Computed values

amorphous InGaZnO4 of low density (5.53 g/cm³), O atom (bonded to 2 Ga and 1 Zn at 1.82 to 2.03 Å) (the lower in coupling of 2 such), defect-free, quenched sample 8 by LAK on r2SCAN geometries (remark: such values missed their lab check; a learned potential made the glass) -> ¹⁷O quadrupolar coupling constant C_Q 4.72 MHz